bismuth selenide (P63cm, hexagonal) by r2SCAN+rVV10 → magnetic moment 0.00 μB per atom
Cs2PdI6 (I4/mmm, tetragonal) by PBE → magnetic moment 0.00 μB per atom